Simulation summary

optB88-vdW//rev-vdW-DF2 gives an adlayer of TiCp on Si-terminated C49-TiSi2(021) (axes a < c < b) (1.36 nm² cell) (remark: not checked against measurements) a mean energy of formation per adsorbate from Ti(s), CH4(g) and H2(g) at 0.7 per nm² of 2.84 eV, a mean energy of formation per adsorbate from Ti(s), CH4(g) and H2(g) at 1.5 per nm² of 2.86 eV, a mean energy of formation per adsorbate from Ti(s), CH4(g) and H2(g) at 2.2 per nm² of 3.03 eV and a mean energy of formation per adsorbate from Ti(s), CH4(g) and H2(g) at 2.9 per nm² of 3.21 eV. scalar-relativistic ωB97M-V predicts that the Sr–Pd pair (neutral atoms, isolated) (lowest electronic state found, relative to the separate atoms) (remark: not checked against measurements) has an interaction potential at an internuclear distance of 0.3 Å of 10451.5 eV, an interaction potential at an internuclear distance of 0.35 Å of 7101.7 eV, an interaction potential at an internuclear distance of 0.4 Å of 5040.4 eV, an interaction potential at an internuclear distance of 0.45 Å of 3540.9 eV, an interaction potential at an internuclear distance of 0.5 Å of 2552.1 eV and an interaction potential at an internuclear distance of 0.6 Å of 1440.6 eV. r²SCAN ΔSCF predicts that an In atom (with a share of the trapped electrons; neighbours O at 2.08, 2.16, 2.35 and 2.42 Å; nearest metal Ga at 2.67 Å; 1.68 Å from the defect) at an O vacancy (charge 0; the missing O was bonded to 1 In and 1 Ga; nearest metals Ga at 1.6 Å, In at 1.7 Å, Ga at 2.8 Å, Zn at 3.0 Å and Ga at 3.7 Å) in amorphous In-Ga-Zn-O (In:Ga:Zn = 1:4:1) (remark: not checked against measurements; a learned potential made the glass) has an In 3d binding energy relative to the average for indium in the defect-free film of -0.28 eV. LAK on r²SCAN geometries predicts that an O atom (bonded to 1 In, 1 Ga and 1 Zn; to 1 In, 1 Ga and 2 Zn without the defect; 2.31 Å from the defect) at an O vacancy (charge +2; the missing O was bonded to 1 In and 3 Zn; nearest metals Zn at 2.2 Å, In at 2.2 Å, Zn at 2.4 Å, Zn at 2.5 Å and Zn at 3.3 Å) in amorphous InGaZnO4 (remark: such values missed their lab check; a learned potential made the glass) has a ¹⁷O C_Q of 4.30 MHz. transition-state theory on HSE06-D3(BJ)//r²SCAN+rVV10 predicts that the reaction SiHCl3(g) → SiHCl2* + Cl* (dissociative adsorption) at two neighbouring atoms of a step's edge (bare Si and bare Si) on Si(001)-(2×1):H surface with SB steps of the nonrebonded type, bare only at the reaction site (4.73 nm² cell) (remark: r2SCAN+rVV10 missed its lab check on barriers; a higher saddle may lie on the way; a spin crossing wasn't calculated) has a log k (base 10, s⁻¹) referenced to the adsorbed state, T = 800 °C of 9.1 and a log k (base 10, s⁻¹) referenced to the adsorbed state, T = 1000 °C of 9.6. PBEsol on HSE06 geometries predicts that a Va_{Ge} center in zinc-blende SiGe (F-43m, No. 216) (an ordered alloy, charge -3, spin 1/2, about C2v symmetry, nucleus: Ge with 4 Si at 2.40 to 2.43 Å, 6.51 Å from the atom with the most spin, mean of 2 alike) (remark: a lower, rearranged state exists; the state is in doubt; the isotropic part lacks core polarization) has an isotropic ⁷³Ge hyperfine constant of -3.56 MHz and a ⁷³Ge axial hyperfine parameter b (defined by A∥ = a + 2b) of -0.91 MHz. rev-vdW-DF2 gives Co in place of one Ta atom in the top plane of the Ta(110) surface (remark: a lower magnetic state may have been missed) a vertical offset of Co above the highest atoms of the clean substrate of -0.32 Å, an off-site displacement of Co of 0.32 Å, a Co–Ta nearest-neighbour distance of 2.50 Å, a Co Bader charge of -0.80 e and a maximum host-atom displacement of 0.09 Å. hybrid DFT (HSE06) gives a C_{O} center in HZO (Pc, No. 7) (an ordered alloy, in its lowest form at each charge) (remark: not checked against measurements) a relaxation volume for q = +2, EF at the VBM of 5.3 Å³, a charge-state +2 relaxation volume, Fermi level pinned to the conduction band edge of 8.8 Å³, a change in formation energy per unit tensile biaxial strain in the (001) plane for charge state +2 with the Fermi level at the valence band maximum of -30 meV/% and a linear coefficient of E_f(ε) for uniaxial stress in the [100] direction, ε > 0 in tension, charge state +2, εF at the VBM of -1 meV/%.